Bi(SeO3)Cl (space group P212121); r²SCAN; highest polar longitudinal frequency 809 cm-1
ScCrV2O6 (space group P1); r2SCAN+U and HSE06; highest polar longitudinal frequency 756 cm-1
PbMo2O5(SeO3)2 (space group P-1); r2SCAN and r2SCAN+rVV10; highest polar longitudinal frequency 982 cm-1
ordered ZnSn0.5Si0.5N2 (space group I-4, #82); r²SCAN; highest polar longitudinal frequency 882 cm-1
Gd3O12Y5 (space group P1, #1); r2SCAN and HSE06; highest polar longitudinal frequency 617 cm-1
Al2CaS4 (space group Cccm, #66); r²SCAN; highest polar longitudinal frequency 523 cm-1
Ge2S14Y6Zn (space group P3, #143); r²SCAN; highest polar longitudinal frequency 434 cm-1
defect stannite ZnIn2Se4 (space group I-42m); r2SCAN and r2SCAN+rVV10; highest polar longitudinal frequency 241 cm-1
zincblende AlAs (space group F-43m, #216); r²SCAN; highest polar longitudinal frequency 399 cm-1; vs experimental value: zone-centre LO phonon = 402 cm⁻¹ (300 K)
Ca2O4Ru (space group Pbca, #61); PBEsol+U; highest polar longitudinal frequency 709 cm-1
GePb2S4 (space group P2_1/c, #14); r2SCAN and r2SCAN+rVV10; highest polar longitudinal frequency 419 cm-1
AlCrNiO4 (space group P4_122, #91); r2SCAN+U and HSE06; highest polar longitudinal frequency 825 cm-1
Ag3PS4 (space group Pmn21); r²SCAN; highest polar longitudinal frequency 539 cm-1
AgF6SbSe2 (space group C2/c, #15); r²SCAN; highest polar longitudinal frequency 675 cm-1
Au2BaS2 (space group I4_1/amd, #141); r2SCAN and r2SCAN+rVV10; highest polar longitudinal frequency 362 cm-1
MnO24P6Ti4 (space group R-3, #148); r2SCAN+U and HSE06; highest polar longitudinal frequency 1283 cm-1